{"compound": "Pd6In2SnSb", "space_group": "P-6m2", "method": "HSE06", "remark": "doubtful: it includes the strain energy of another functional's geometry", "formation energy per atom [eV atom⁻¹]": -0.6}
{"compound": "SnV2Te3Se3", "space_group": "P3m1", "method": "rev-vdW-DF2", "formation energy per atom [eV atom⁻¹]": -0.3}
{"compound": "C16H8O3", "space_group": "P2_12_12_1", "method": "HSE06+D3(BJ)", "remark": "doubtful: it includes the strain energy of another functional's geometry", "formation energy per atom [eV atom⁻¹]": -0.1}
{"compound": "Ta2Ti2WRu3", "space_group": "P4mm", "method": "RPA@r2SCAN", "formation energy per atom [eV atom⁻¹]": -0.5}
{"compound": "C4H5BrClN3", "space_group": "P-1", "method": "rev-vdW-DF2", "formation energy per atom [eV atom⁻¹]": -0.2}
{"compound": "LaGaTeSe", "space_group": "Pm", "method": "PBEsol", "formation energy per atom [eV atom⁻¹]": -1.2}
{"compound": "phosphoryl tribromide (POBr3)", "space_group": "Pmn2_1", "method": "MACE-MPA-0+D3(BJ) (machine-learned potential)", "formation energy per atom [eV atom⁻¹]": -1.1, "expt.": "POBr3 (Pnma): formation enthalpy -458.6 kJ/mol (298.15 K)"}
{"compound": "Hf3Pb", "space_group": "Cmcm", "method": "SevenNet-0 (machine-learned potential)", "remark": "doubtful", "formation energy per atom [eV atom⁻¹]": 0.0}
{"compound": "HfRhP", "space_group": "Pnma", "method": "PET-OMat-S (machine-learned potential)", "formation energy per atom [eV atom⁻¹]": -1.2}
{"compound": "TiPt4S4Se6", "space_group": "P3m1", "method": "HSE06+D3(BJ)", "remark": "doubtful: it includes the strain energy of another functional's geometry", "formation energy per atom [eV atom⁻¹]": -0.6}
{"compound": "SrOsFeO6", "space_group": "P-31m", "method": "mBEEF", "remark": "not the ground state; doubtful: it includes the strain energy of another functional's geometry", "formation energy per atom [eV atom⁻¹]": -1.6}
{"compound": "TiAgCu2", "space_group": "Pmm2", "method": "PBEsol", "formation energy per atom [eV atom⁻¹]": 0.1}
{"compound": "Pb2LiCuS2F2", "space_group": "P-4m2", "method": "PBEsol", "formation energy per atom [eV atom⁻¹]": -1.3}
{"compound": "TaCu5Al4", "space_group": "P4/mmm", "method": "rSCAN", "remark": "doubtful: it includes the strain energy of another functional's geometry", "formation energy per atom [eV atom⁻¹]": -0.2}
{"compound": "CuAl3P2S2", "space_group": "P-4m2", "method": "HSE06", "formation energy per atom [eV atom⁻¹]": -0.8}
{"compound": "Ru3Co", "space_group": "Imm2", "method": "r2SCAN+rVV10", "formation energy per atom [eV atom⁻¹]": 0.1}
{"compound": "InBi3Se2Te4", "space_group": "Imm2", "method": "LDA", "remark": "doubtful: it includes the strain energy of another functional's geometry", "formation energy per atom [eV atom⁻¹]": -0.1}
{"compound": "PtAuBi2", "space_group": "P-3m1", "method": "r²SCAN", "formation energy per atom [eV atom⁻¹]": -0.2}
{"compound": "Ca2Al2O5", "space_group": "Immm", "method": "LDA", "remark": "doubtful: it includes the strain energy of another functional's geometry", "formation energy per atom [eV atom⁻¹]": -3.0, "expt.": "Ca2Al2O5 (phase not stated): formation enthalpy -707 kcal/mol (298 K)"}
{"compound": "La2Ir3CuIn4", "space_group": "P-4m2", "method": "LDA", "remark": "doubtful: it includes the strain energy of another functional's geometry", "formation energy per atom [eV atom⁻¹]": -0.3}
{"compound": "Mg4Zn2STe5", "space_group": "P3m1", "method": "TM", "remark": "doubtful: it includes the strain energy of another functional's geometry", "formation energy per atom [eV atom⁻¹]": -0.6}
{"compound": "HfZrSi2O8", "space_group": "P422", "method": "r²SCAN", "formation energy per atom [eV atom⁻¹]": -3.4}
{"compound": "AgRu", "space_group": "P4/mmm", "method": "PET-OMat-S (machine-learned potential)", "formation energy per atom [eV atom⁻¹]": 0.7}
{"compound": "Cd3MgS2Te2", "space_group": "R3m", "method": "MACE-MPA-0 (machine-learned potential)", "formation energy per atom [eV atom⁻¹]": -0.7}